ordered BaZn0.25Cd0.75Sn in Imm2 by MACE-MPA-0 (machine-learned potential) → mean atomic volume 34.3 Å³ per atom
CuSi2P3 in Imm2 by mBEEF → E_f -0.24 eV atom⁻¹
In2Si2S3O3 in P1 by SevenNet-0 (machine-learned potential) → E_f -1.18 eV atom⁻¹
omega-Ti, under uniaxial strain of -1.5% in the [0001] direction by HSE06 hybrid DFT → computed electronic band gap 0.00 eV; vs measured: unstrained Ti (hexagonal): band gap 0 eV (a metal, no gap)
Cs2SnS2O8 in R-3m by RS-DDH → computed smallest direct gap 6.678 eV
Ca3Al4Ga2 in P-62m by SCAN+rVV10 → mean atomic volume 21.4 Å³ per atom
BeLiVO4 in I-4, +2.25% biaxial strain in the (100) plane by r2SCAN meta-GGA → low-frequency dielectric constant 7.6
ordered Ga0.25Al0.75N in P3m1, under uniaxial strain of +1.2% in the [0001] direction by DFT (PBEsol) → lowest zone-center optical phonon frequency (negative if imaginary) 129.1 cm⁻¹, Tr(κ_L)/3 at room temperature 141.5 W/m·K, lattice thermal conductivity perpendicular to the c axis at room temperature 173.8 W/m·K, lattice contribution to the c-axis thermal conductivity at room temperature 76.89 W/m·K, Tr(κ_L)/3 at room temperature with zero isotopic mass variance 146.6 W/m·K
BaGe2 in P-3m1 by MGGAC → D(E) averaged from about 0.2 eV below to about 0.2 eV above E_F 0.082 states/eV per atom
Nb2CuSn in P4/mmm by HSE12s → computed electronic band gap 0.00 eV
CsNa2RhCl6 in R-3, at 2 GPa by DFT (PBEsol) → mean atomic volume 26.8 Å³ per atom
KMg2GaO4 in I-42m by rSCAN (remark: doubtful) → direction-averaged hole mass m_h (harmonic mean) 5.111 mₑ
Pt2CoAl3 in P4/mmm, +1.5% uniaxial strain along [110] by DFT (PBEsol) (remark: without LO-TO splitting) → maximum zone-center phonon frequency (no LO-TO splitting) 347 cm⁻¹
ScZrN in P-6m2 by HSE06 hybrid DFT → C33 234.3 GPa, C44 41.38 GPa, Poisson's ratio ν_H in the Hill approximation 0.255, polycrystalline longitudinal sound velocity 6.613 km s⁻¹, S-wave velocity of the polycrystalline material 3.792 km s⁻¹, Debye temperature from elastic wave velocities 499.8 K
Co2C in Pnnm, under biaxial strain of -1.5% in the (001) plane by DFT (PBEsol) → D(E) averaged from about 0.2 eV below to about 0.2 eV above E_F 0.888 states/eV per atom, strain energy per atom 5.784 meV per atom, mean in-plane stress (negative in compression) -7.223 GPa
Mg2HgSn in Fm-3m by B1WC → mean atomic volume 21.7 Å³ per atom
Au2AgAl in Cmmm by HSE03+SOC → computed electronic band gap 0.00 eV
PdCuIn2 in P4/mmm by DFT (PBEsol) → B_0 115 GPa
NaGaAs in C2/m by r2SCAN meta-GGA → mean atomic volume 23.2 Å³ per atom
Ba2Sr2AsSbCl2 in P2/m by r2SCAN meta-GGA → lowest zone-center optical phonon frequency (negative if imaginary) -38.94 cm⁻¹
polar orthorhombic HfO2 in Pca21, under biaxial strain of -3% in the (001) plane by DFT (PBEsol) → lowest zone-center optical phonon frequency (negative if imaginary) 125.8 cm⁻¹, Tr(κ_L)/3 at room temperature 14.32 W/m·K, Tr(κ_L)/3 at room temperature with zero isotopic mass variance 14.38 W/m·K; vs measured: unstrained HfO2 (phase not stated): thermal conductivity 1.14 W/(m K) (298 to 698 K)
LiLa2CuO2S2 in P-4m2, under biaxial strain of -1.6% in the (100) plane by r2SCAN meta-GGA → low-frequency dielectric constant 17.4
Ge4RuP4 in P1, -1.5% biaxial strain in the (001) plane by DFT (PBEsol) → mean atomic volume 17.6 Å³ per atom
PtRh2Cd in Cmmm, on the lattice of PtRh2Zn by PBEsol+DMFT → highest long-lived on-site d-electron moment in the paramagnetic (PM) phase 0.100 μB, largest equal-time local magnetic moment of any d shell 1.185 μB, m*/m_band 1.155
Ru2AlSi in Fm-3m by TM → E_f -0.78 eV atom⁻¹
Al4NP3 in Amm2 by PET-OMat-S+D3(BJ) (machine-learned potential) → mean atomic volume 17.4 Å³ per atom
Rb2TiF6 in Fm-3m by r2SCAN meta-GGA → E_f -3.53 eV atom⁻¹
Cs3TeO4F in P-43m, under biaxial strain of +3% in the (111) plane by WC → computed electronic band gap 3.25 eV
Pd2Zn3 in P-3m1 by DFT (PBEsol) (remark: without LO-TO splitting) → maximum zone-center phonon frequency (no LO-TO splitting) 225 cm⁻¹
H2HgNCl in Pmma, +0.5% uniaxial strain along [010] by MACE-MPA-0+D3(BJ) (machine-learned potential) → lowest zone-center optical phonon frequency (negative if imaginary) 38.74 cm⁻¹
MgAl2Te4 in P-42m by HSE06 hybrid DFT → computed electronic band gap 2.30 eV
CrNi5 in F-43m by DFT (PBEsol) (remark: not the ground state) → mean atomic volume 11.0 Å³ per atom